First-principles data

When tetragonal AgAlGeSe4 (I-4, No. 82) is calculated with r²SCAN, the formation energy is -0.56 eV/atom.
We ran r²SCAN on cubic Sc4Os7Ge6 (Im-3m, No. 229) and found that its formation energy is -0.48 eV/atom.